Simulation summary

Formula  Space group  System  Method  E<sub>f</sub> [eV atom⁻¹]
zirconium(I) bromide  R-3m, No. 166  two-dimensional (2D) nanosheet, 1-layer  rev-vdW-DF2  -1.18
BaSc<sub>2</sub>B<sub>2</sub>O<sub>7</sub>  R32, No. 155  -  MACE-MPA-0 (machine-learned potential)  -3.13